Computed values

With r2SCAN+rVV10, we obtain for Nb4MoSe10 (space group R3m) a Nb 4d projected DOS at the Fermi level (states/eV per Nb atom) of 0.85, a Mo 4d projected DOS at the Fermi level (states/eV per Mo atom) of 0.088 and a Se 4p projected DOS at the Fermi level (states/eV per Se atom) of 0.097.
Calculations on rhombohedral Ga₄Pd₂RhY (space group R3̄m, rhombohedral) with r2SCAN meta-GGA yield an absorption cross section per particle volume (C_abs/V) for a small sphere immersed in water, 400 to 700 nm of 20 μm²/μm³ and an absorption cross section per particle volume (C_abs/V) for a small sphere immersed in water, 700 to 1350 nm of 6.5 μm²/μm³.
With r2SCAN meta-GGA, we obtain for orthorhombic Al₄ZnCa₃ (space group Pmmn, orthorhombic) a volume per atom of 24.6 Å³ per atom.
With r2SCAN meta-GGA, we obtain for hexagonal AlNb₄GeC₂ (space group P6̄m2, hexagonal) a reflectance at 450 nm of 49 %, a reflectance at 550 nm of 44 %, a reflectance at 633 nm of 50 % and a reflectance at 650 nm of 51 %.
With HSE06 hybrid DFT, we obtain for cubic K₃HTe (space group Pm3̄m, cubic) a calculated energy gap of 3.90 eV.
Calculations on tetragonal GaCuGeTe₄ (space group I4̄, tetragonal) with r2SCAN+rVV10 yield a number of electrons in occupied 3d states per Cu atom of 9.8, a copper 3d band centre (filled states only, valence band top at zero) of -2.33 eV, a number of electrons in occupied 4s states per Ga atom of 1.2, a gallium 4s band centre (filled states only, valence band top at zero) of -7.36 eV, a number of electrons in occupied 4p states per Ga atom of 1.9 and a number of electrons in occupied 4s states per Ge atom of 1.5.
With r2SCAN meta-GGA, we obtain for tetragonal Au₃Pd₄V (space group I4/mmm, tetragonal) a shear modulus of 50.6 GPa, a modulus of elasticity of 138 GPa, a ν of 0.36, a crystallographic density Dx of 14 g/cm3, a bulk modulus B of 168 GPa and an A^U of 0.72.
With r2SCAN meta-GGA, we obtain for Pd2Cu3Ag (space group P4/mmm) a shear modulus of 43.4 GPa, a modulus of elasticity of 119 GPa, a ν of 0.37, a crystallographic density Dx of 10.4 g/cm3, a bulk modulus B of 155 GPa and an A^U of 7.9.